First-principles data

| Compound | Symmetry | Functional | Remark | Result |
|---|---|---|---|---|
| Ba2In3Al4Sn | P-4m2 | r²SCAN | - | shear modulus 27.7 GPa; Young's modulus 69.7 GPa; Poisson ratio 0.26; density 5.22 g/cm³; hydrostatic bulk modulus 47.5 GPa; universal anisotropy index 0.55 |
| BaSrCl4 | R-3m | r2SCAN+rVV10 | - | electron effective mass 0.95 electron masses |
| kroehnkite Na2Cu(SO4)2·2H2O | - | HSE | - | computed least direct gap 4.24 eV |
| Zr3Ti3CoAs2 | P-62m | r²SCAN | - | interband ε2 (3 eV) 20; interband ε2 (5 eV) 9.4 |
| Ba2ZnSn2 | C2/m | r²SCAN | - | nearest neighbours (Zn–Sn) 2.77 Å; nearest neighbours (Ba–Sn) 3.52 Å |
| Y2NiPt4Ge3 | P-4m2 | r²SCAN | elastically unstable | elastic constant (C11) 171 GPa; elastic constant (C12) 117 GPa; elastic constant (C13) 148 GPa; elastic constant (C33) 214 GPa; elastic constant (C44) 32.1 GPa; elastic constant (C66) -11.7 GPa |
| In2SnTeO8 | Cmmm | r²SCAN | - | mean Bader basin volume (In) 11.3 Å³; mean Bader basin volume (Sn) 10.5 Å³; mean Bader basin volume (Te) 8.7 Å³; mean Bader basin volume (O) 13.4 Å³ |
| Sn3S4 | R-3m | r2SCAN+rVV10 | - | elastic constant (C11) 86.6 GPa; elastic constant (C12) 26.8 GPa; elastic constant (C13) 28.5 GPa; elastic constant (C33) 48.3 GPa; elastic constant (C44) 11.3 GPa; elastic constant (C14) 0.8 GPa |
| YRh2Zn | Fm-3m | r²SCAN | - | interband ε2 (0.5 eV) 11; interband ε2 (0.75 eV) 44; interband ε2 (1 eV) 32; interband ε2 (1.25 eV) 31; interband ε2 (1.5 eV) 29; interband ε2 (2 eV) 14 |
| Ca4MnO5 | I4/m | r2SCAN+U | - | shear modulus 78.6 GPa; Young's modulus 195 GPa; Poisson ratio 0.24; density 3.72 g/cm³; hydrostatic bulk modulus 123 GPa; universal anisotropy index 0.01 |
| PrAg2In | Fm-3m | r²SCAN | - | formation energy -0.41 eV per atom |
| NiMnIn2O6 | P21/c | r2SCAN+U | - | electron effective mass 1.60 electron masses |
| Li2CuBr4 | C2/m | r²SCAN | - | energy above hull 22 meV/atom; cohesive energy 2.93 eV/atom; density 4.07 g/cm³ |
| SrCaCuO3 | C2/m | r²SCAN | - | mean spins with what they induce (Cu) 0.58 μB |
| Bi2FeHfO6 | P21/c | r2SCAN+U shifted to the HSE06 gap | - | onset of direct absorption at 1 per μm 3.37 eV; computed onset above band gap 0.41 eV; onset of direct absorption at 10 per μm 4.12 eV; direct absorption at 589 nm 0.00 per μm; efficiency of an ideal solar cell 0.5 μm thick by direct absorption 2.6 % |
| K2CuCdF6 | P4/mmm | r²SCAN | - | magnetic moment 0.00 μB per atom |
| Y2ScAg6 | C2/m | r²SCAN | - | colour CIELAB (L*) 74; colour CIELAB (a*) 3; colour CIELAB (b*) 2; colour CIELAB (C*) 4 |
| Mg2SnO4 | Pbam | r²SCAN | - | field gradient Vzz (Mg) 1.31 ×10²¹ V/m²; field gradient's asymmetry (Mg) 0.94; quadrupole coupling size (Mg) 6.29 MHz; highest NQR line (Mg) 1.68 MHz; field gradient Vzz (Sn) 5.46 ×10²¹ V/m²; field gradient's asymmetry (Sn) 0.69 |
| BaCa2Ag2 | I4/mmm | r²SCAN | - | permittivity at 633 nm (ε1) -10; permittivity at 633 nm (ε2) 6.0 |
| CuScF5 | C2/c | r2SCAN+U | - | mean Bader charge (Cu) 1.48 e; mean Bader charge (Sc) 2.27 e; mean Bader charge (F) -0.75 e |
| LiBaYCl6 | P-31c | r2SCAN+rVV10 | - | electron mass (in the ab plane) 3.0 m_e; electron mass (along c) 7.6 m_e |
| La8Ir3PTe3 | R-3m | r2SCAN+rVV10 | - | field gradient Vzz (P) -0.17 ×10²¹ V/m²; field gradient's asymmetry (P) 0.00; field gradient Vzz (Te) -6.83 ×10²¹ V/m²; field gradient's asymmetry (Te) 0.08 |
| La2IrGa | P21/m | r²SCAN | - | electrons per atom (filled shells, La 5d) 2.1; band centre from the Fermi level (filled shells, La 5d) -2.06 eV; electrons per atom (filled shells, La 4f) 0.2; band centre from the Fermi level (filled shells, La 4f) -1.74 eV; electrons per atom (filled shells, Ir 5d) 8.0; band centre from the Fermi level (filled shells, Ir 5d) -2.58 eV |
| C6O10N10F2 | P21/c | r2SCAN+rVV10 | - | formation energy -0.03 eV per atom |